Calculated properties

HSE06 predicts that chalcopyrite CuGaTe₂ (-0.75% uniaxial strain along [001]) has an average lateral strain of 0.263 %.
PBEsol predicts that NiO (R3̄m) (-0.75% uniaxial strain along [11-20]) has an average lateral strain of 0.281 %.
r2SCAN gives RuAl₂ (I4/mmm) (+2.25% uniaxial strain along [001]) an average lateral strain of -0.602 %.
r2SCAN predicts that Hg2Mg4SeTe5 (P3m1) (+0.8% uniaxial strain along [11-20]) has an average lateral strain of -0.276 %.
HSE06 predicts that MgAg2SiSe4 (I-42m) (+1.5% uniaxial strain along [001]) has an average lateral strain of -0.575 %.
r2SCAN predicts that GaAl₂N₃ (I4̄m2) (-1.5% uniaxial strain along [001]) has an average lateral strain of 0.530 %.
r2SCAN gives wurtzite SiC (+0.5% uniaxial strain along [11-20]) an average lateral strain of -0.064 %.
r2SCAN gives Nb₄B₂SnTe (P6̄m2) (-1.2% uniaxial strain along [11-20]) an average lateral strain of 0.337 %.
r2SCAN predicts that HgMoO₄ (C2/c) (+0.8% uniaxial strain along [100]) has an average lateral strain of -0.489 %.
r2SCAN gives 2H-ScCuO₂ (-2% uniaxial strain along [1-100]) an average lateral strain of 0.450 %.
r2SCAN gives Zn₂PBr (I4̄2d) (-1% uniaxial strain along [001]) an average lateral strain of 0.393 %.
r2SCAN predicts that Ge3N4 (P31c) (-2.4% uniaxial strain along [11-20]) has an average lateral strain of 0.643 %.
r2SCAN predicts that chalcopyrite MgSiN2 (I-42d) (+1.5% uniaxial strain along [110]) has an average lateral strain of -0.556 %.
r2SCAN gives Ru5Ni (P-6m2) (+1.2% uniaxial strain along [1-100]) an average lateral strain of -0.297 %.
r2SCAN predicts that Ba2AuCu (R3m) (+1.2% uniaxial strain along [1-100]) has an average lateral strain of -0.351 %.
r2SCAN predicts that YTlSSe (P6̄m2) (-3.6% uniaxial strain along [0001]) has an average lateral strain of 1.024 %.
r2SCAN+D3(BJ) predicts that trigonal Se (+3% uniaxial strain along [0001]) has an average lateral strain of -2.081 %.
r2SCAN gives ordered Sn₀.₅Ge₀.₅ (P6₃mc) (+0.5% uniaxial strain along [0001]) an average lateral strain of -0.081 %.
r2SCAN predicts that LuTi2Ga4 (I4/mmm) (+2.4% uniaxial strain along [001]) has an average lateral strain of -0.499 %.
r2SCAN predicts that ordered LiMg₀.₅Hg₀.₅F₃ (R3) (+1% uniaxial strain along [0001]) has an average lateral strain of -0.216 %.
r2SCAN predicts that Sc3Te2Se (P-3m1) (-3% uniaxial strain along [0001]) has an average lateral strain of 1.103 %.
r2SCAN+D3(BJ) predicts that HfSn₃S₃Se₅ (P3m1) (+1.5% uniaxial strain along [11-20]) has an average lateral strain of -0.387 %.
HSE06 predicts that C40 CrSi₂ (P6₂22) (+1.5% uniaxial strain along [11-20]) has an average lateral strain of -0.233 %.
r2SCAN gives TaMoVCrC₂ (P4mm) (-2% uniaxial strain along [110]) an average lateral strain of 0.384 %.
r2SCAN predicts that hexagonal ZnTe (P6₃mc) (+1.5% uniaxial strain along [11-20]) has an average lateral strain of -0.414 %.
HSE06+D3 predicts that Sr₂TeBr₂ (R3̄m) (+2.25% uniaxial strain along [0001]) has an average lateral strain of -0.282 %.
r2SCAN gives HgBe₃S₃Se (R3m) (+1% uniaxial strain along [11-20]) an average lateral strain of -0.238 %.
r2SCAN predicts that Ca₂YS₃ (P3̄m1) (+3% uniaxial strain along [0001]) has an average lateral strain of -0.767 %.
r2SCAN gives In₂Al₅As₄Bi₃ (R3m) (-0.8% uniaxial strain along [1-100]) an average lateral strain of 0.213 %.
r2SCAN predicts that ordered Ge₀.₂₅Si₀.₇₅ (R3̄) (+0.5% uniaxial strain along [0001]) has an average lateral strain of -0.097 %.
PBEsol predicts that calcite-type GaBO3 (R-3c) (-0.8% uniaxial strain along [0001]) has an average lateral strain of 0.150 %.
r2SCAN+D3(BJ) predicts that laitakarite (Bi₄Se₃) (-3% uniaxial strain along [1-100]) has an average lateral strain of 1.299 %.